ordered Ge0.6Si0.4 [Imm2, No. 44], aluminum on the silicon site (Al(Si)) (site 2 of 4), substituted fraction x = 1/20 by DFT-PBEsol → calculated width of the largest electronic gap close to EF 0.215 eV, calculated energy gap between occupied and unoccupied states 0.000 eV; vs experiment: Ge0.6Si0.4 (alloy, amorphous): optical gap 1.53 eV (film, hydrogenated (about 10 at.% H), E04 gap (absorption 10^4 cm-1), photothermal deflection spectroscopy)
Cs2Bi2O5 [P1, No. 1], nitrogen on the oxygen site (N(O)) (site 5 of 5), N doping level: 5% by DD-r2SCANH (remark: doubtful) → calculated width of the largest electronic gap close to EF 1.913 eV, calculated energy gap between occupied and unoccupied states 1.913 eV, total magnetization of the cell 1 Bohr magnetons